Calculated properties

- AgZn2GaSe4 (I-42m, tetragonal), neutral gallium vacancy defect (v_Ga), Ga-rich: DFT (r2SCAN) formation enthalpy 4.00 eV
- Cd4ZnTe5 (R3m, rhombohedral), neutral zinc vacancy defect (v_Zn), Zn-rich: DFT (r2SCAN) formation enthalpy 2.61 eV